1. ordered Hf0.5Zr0.5O2 (Pc), Ga–Ga defect pair (Ga_Hf–Ga_Hf), polar orthorhombic phase, Hf and Zr in alternate (001) planes, charge -1, spin 1/2, about C1 symmetry, nucleus: O with 1 Ga at 1.90 Å and 1 Zr at 2.19 Å, with the most spin: HSE06 hybrid DFT (remark: this charge is never the stable one) PAW-sphere p spin population of the atom 0.591 electrons
2. rutile (TiO2), substitutional Ru impurity at the Ti site, N↑ − N↓ equivalent to 1 μB at q = -1 and 0 μB at q = -2: HISS (remark: depends on the cell's size; such barriers missed their lab check, and real ones can be far lower) classical barrier for electron capture at charge state -1 (configuration-coordinate diagram) 0.00 eV, Marcus barrier height for electron trapping at the defect with charge -1 0.00 eV
3. reaction Cu(iPr-amd)* → Cu(CH3CH(CH2)NC(CH3)NCH(CH3)CH3)* + H* on Al-terminated θ-CuAl2(001) precovered with 5.5 C2H5 per nm², 1.83 nm² cell, iPr-amd: N,N'-diisopropylacetamidinate: rev-vdW-DF2 (remark: the surface itself rearranges; the layer rearranges into a higher form than its reference, and a lower one may exist) d(C–H) at the transition state for the bond being cleaved 1.51 angstrom, rigid-slab imaginary frequency at the first-order saddle point, given as a positive number 1382 cm⁻¹, net Bader charge of the adsorbate at the transition state -1.94 e, ZPE(TS) − ZPE(reactant state) -0.17 eV
4. Cl-substituted rutile GeO2(110) (initially bare, 5.6 O/nm² replaced, 2 Cl per O), surface unit cell of 1.07 nm²: r2SCAN+rVV10 (remark: a rebuilt layer, which a real surface needn't reach; from a provisional projection; sensitive to the slab's thickness) mean pre-modification ICOHP of the unbroken back bonds to O for a lifted surface Ge atom that binds 3 added Cl -5.39 eV, average ICOHP of the intact Ge–O back bonds after modification for a lifted surface Ge atom bonded to 3 added Cl -7.53 eV
5. amorphous mixed oxide of indium, gallium and zinc in the atomic proportions 1:4:1, O atom (bonded to 1 In, 1 Ga and 1 Zn at 1.84 to 2.26 Å), non-defective cell, melt-quench realization 5: r2SCAN with semicore states (remark: such values missed their lab check; a learned potential made the glass) nuclear quadrupole coupling constant C_Q of ¹⁷O 5.15 MHz
6. La2O3(0001) (hexagonal, hydroxylated, 10.0 OH/nm²), band of the antisymmetric La-O stretch of O bonded to Hf and three La (mixed with the Hf-O stretch of OH bonded to Hf and two La; skeletal bend at La bonded to eight O; one mode per cell) at the reacting site after the step O-H* + HfCl4 → O-HfCl3* + HCl, 1.2 nm² supercell: r2SCAN+rVV10 (remark: one of several forms of this termination; the product may have lower forms) average bond length for the stretching mode 2.491 angstrom, bond-parallel Cartesian force constant k_∥ between the two bonded atoms 1.0 eV/Å², contribution of the assigned motion to the band 28 %
7. pristine Ta(110), ordered monolayer of the amine C12H27N (R-NH2 → RNH2*, R = dodecyl), 5.21 molecules/nm², 2 per cell: rev-vdW-DF2 (remark: this kind of calculation missed its lab check) adlayer thickness from the outermost atom of the uncoated surface to that of the adsorbates, disregarding hydrogen 16.5 angstrom
8. atomic boron incorporated interstitially in tetragonal WSi2 just below its Si-terminated (112) facet, 1.2 B nm⁻², minimum-energy subsurface site no deeper than 2.15 Å: RPBE on rescaled rev-vdW-DF2 geometries (remark: the same calculation in rev-vdW-DF2 missed its lab check on pure metals; reference state: metastable, as a structure with a displaced host atom lies lower) E − E(B on surface) -0.53 eV
9. C (Fd-3m), Ge–Mg defect pair (Ge_C–Mg_C), N↑ − N↓ equivalent to 0 μB at q = 0 and 1 μB at q = -1: r2SCAN meta-GGA (remark: it has rearranged away from the named sites; this method missed its lab check) E(0/-1) - E_VBM 3.89 eV, E_CBM - E(0/-1) 0.47 eV
10. amorphous-phase Y2Si2O7, reaction Y-O + NH3 → Y-NH2 + H-O of one molecule with one Y-O bond, for one 2.39 Å bond chosen for a low-energy transition state, attacked Y bonded to 8 O, leaving O bonded to 1 Si and 2 Y at 92° and 112° to that bond: r2SCAN+rVV10 (remark: a learned potential made the glass; other bonds change too) ΔZPE of the pre-reaction complex (vs. free molecule + bare glass) 0.15 eV, ΔZPE‡ relative to the separated gas molecule and glass host 0.00 eV, change in zero-point energy on reaction (from the free molecule and the empty glass) 0.12 eV
11. pristine Ir(111), Ir atom (bonded to 5 C, and to 3 Ir of the surface) of intact adsorbed (1,3-cyclohexadiene)(methylcyclopentadienyl)iridium, coverage 0.98 × 10¹⁴ cm⁻²: PBEsol ΔSCF on r2SCAN+rVV10 geometries (remark: not checked against measurements; partly dissociated, with a bond stretched by over 18%; less sure for a transition metal in a compound) core-level Ir 4f7/2 binding-energy shift (relative to Ir bonded to 9 C in gaseous Ir(MeCp)(chd), after adding the adsorbate-free surface's work function) -0.14 eV
12. amorphous Ga-Zn-O with Ga:Zn = 2:1, Zn atom (bonded to 4 O; 2.73 Å from the defect) at interstitial H (charge -1; as a hydroxyl; nearest metals Ga at 2.4 Å, Zn at 2.5 Å, Zn at 2.7 Å, Ga at 3.2 Å and Ga at 3.2 Å): HSE06 on r2SCAN geometries (remark: such values missed their lab check; a learned potential made the glass; metals trap two of the electrons) ⁶⁷Zn C_Q 7.9 MHz
13. Pt(CH2CHCH2)2* ⟶ Pt(CH2CHCH2)(CH2CHCH)* + H* on a 5.7 nm⁻² I-precovered, Si-terminated PtSi(011) surface (b < a < c), 1.58 nm² surface supercell: optB88-vdW//rev-vdW-DF2 (remark: the same calculation in rev-vdW-DF2 missed its lab check on clean surfaces' barriers; the surface itself rearranges; the layer rearranges into a higher form than its reference, and a lower one may exist; an adsorbed state may be short-lived; only an estimate, as no saddle converged) activation energy (E_a) relative to the adsorbed reactant state 1.13 eV
14. aqueous oxidation of the Si-B bond of SiH2(OH)-BH3⁻ (a cluster model of boron-doped silicon) by H2O2 with NH3, 3 additional explicit water molecules, 1 M preassociated etchant, single-step oxidation: ωB97M-V/SMD//B3LYP-D4 (remark: this method missed its lab check) electronic energy of the pre-reaction complex with respect to the separated reactants -42.2 kJ/mol, electronic energy of the transition state relative to the separated reactants (Si-O forms, B-O forms, Si-B breaks and O-O breaks) 51.2 kJ/mol, product complex (PC) electronic energy relative to infinitely separated reactants -543.1 kJ/mol
15. amorphous In-Zn-O with In:Zn = 1:5, In atom (bonded to 5 O; 3.10 Å from the defect) at an O vacancy holding two H (charge +2; as one H on metal and a hydroxyl; the missing O was bonded to 4 Zn; nearest metals Zn at 1.7 Å, Zn at 2.0 Å, Zn at 2.2 Å, Zn at 2.6 Å and In at 3.1 Å): HSE06 on r2SCAN geometries (remark: such values missed their lab check, which had only other elements; a learned potential made the glass; includes a lasting rearrangement of the glass) ¹¹⁵In quadrupolar coupling constant C_Q -220 MHz
16. hafnon (HfSiO4), F–P defect pair (F_O–P_Si), charge +1, spin 1/2, about Cs symmetry, nucleus: Si with 4 O at 1.62 to 1.65 Å, 2.71 Å from the atom with the most spin: PBEsol on HSE06 geometries (remark: this charge is never the stable one; the isotropic part lacks core polarization) ²⁹Si a_iso 10.9 MHz, silicon-29 dipolar hyperfine coupling constant (A∥ − A_iso)/2 -1.24 MHz